First-principles data

crystal & symmetry & case & method & remark & highest Γ-point phonon frequency [1/cm] \\
\hline
rhombohedral Cd4SSeTe2 & R3m & (0001)-plane biaxial strain: +0.5% & DFT (PBEsol) & without LO-TO splitting & 263 \\
orthorhombic Sc3InYN5 & Imm2 & - & hybrid DFT (HSE06) & without LO-TO splitting & 641 \\
Zr2GaC & R-3m & - & PET-MAD-S 1.6 (machine-learned potential) & without LO-TO splitting & 569 \\
Cs2ZnGeTe4 & I-42m & on the lattice of Cs2ZnSnTe4 & DFT (r2SCAN) & without LO-TO splitting & 226 \\
Mg5S2SeTe2 & R3m & - & DFT (r2SCAN) & without LO-TO splitting & 376 \\
Ta4ZrNbW2Co4 & Amm2 & +1.5% biaxial strain in the (001) plane, other dimensions held & PET-OMAD-S (machine-learned potential) & without LO-TO splitting & 282 \\
orthorhombic Rb2MgI3Cl & Immm & - & r2SCAN+D3(BJ) & without LO-TO splitting & 275 \\
orthorhombic Cu2ZnSiSe2Te2 & Fmm2 & +2% uniaxial strain parallel to [001] & DFT (LDA) & doubtful: differences from other cells or methods may come from unequal k-meshes, smearings or other settings; without LO-TO splitting & 372 \\
Ti3TaN & Pm-3m & - & SG4 & without LO-TO splitting & 602 \\
tetragonal NiAuSn & I4/mmm & - & DFT (r2SCAN) & without LO-TO splitting & 199 \\
hexagonal W2GeC & P63/mmc & - & vdW-DF2 & without LO-TO splitting & 541 \\
tetragonal MgAg2GeSe4 & I-42m & - & hybrid DFT (HSE06) & without LO-TO splitting & 292 \\
W2GaC & R3m & - & SevenNet-0 (machine-learned potential) & without LO-TO splitting & 604 \\
cubic tin(II) sulfide & Fm-3m & lattice parameters set to ZnS values & hybrid DFT (HSE06) & without LO-TO splitting & 250 \\
SrMgCuZn & R3m & - & DFT (PBEsol) & without LO-TO splitting & 298 \\
trigonal Ga4B2As3Sb3 & P3m1 & (0001)-plane biaxial strain: +1.5% & MACE-MPA-0 (machine-learned potential) & without LO-TO splitting & 449 \\
anti-ThCr2Si2-type La2BiO2 & - & - & SevenNet-l3i5 (machine-learned potential) & without LO-TO splitting & 408 \\
BaZn2AlSn & I4mm & - & SevenNet-0 (machine-learned potential) & doubtful: it relaxed to a cell whose proportions differ from the given one's by over 8%; without LO-TO splitting & 204 \\
cubic WPdNi4 & F-43m & - & DFT (PBEsol) & without LO-TO splitting & 455 \\
orthorhombic CuBiZrS4 & Imma & - & SevenNet-0 (machine-learned potential) & without LO-TO splitting & 316 \\
trigonal NaLi2YP2 & P-3m1 & - & DFT (PBEsol) & without LO-TO splitting & 446 \\
HfTaNbC3 & P3m1 & - & PET-MAD-S 1.6 (machine-learned potential) & without LO-TO splitting & 629 \\
monoclinic HfZrSe2Te2 & Pm & - & r2SCAN+D3(BJ) & without LO-TO splitting & 229 \\
tetragonal Ga2Se2Te & I41md & (110)-plane biaxial strain: -3% & hybrid DFT (HSE06) & without LO-TO splitting & 292 \\